Calculations on CrO2S3Sb2 (I4/mmm) with HISS yield a calculated E_gap of 0.00 eV.
With rev-vdW-DF2, we obtain for Ni2Pt (Cmcm) a calculated E_gap of 0.00 eV.
With HSE06 hybrid DFT, we obtain for Mo3Se2Te6Ti (P3m1) (-1% uniaxial strain parallel to [1-100]) a calculated E_gap of 0.00 eV.
With HSE06 hybrid DFT, we obtain for TiNbRu6 (P4/mmm) a calculated E_gap of 0.00 eV.
Calculations on IrTa7 (I4/mmm) with mBEEF yield a calculated E_gap of 0.00 eV.
With optB86b-vdW, we obtain for LuO (P63/mmc) a calculated E_gap of 0.00 eV.
Calculations on Pb5Si3 (Cm) (in the Sn5Si3 lattice) with WC yield a calculated E_gap of 0.00 eV.
Calculations on OSr2Te (P4/nmm) (in the Ba2OTe lattice) with HSE06 hybrid DFT yield a calculated E_gap of 2.87 eV.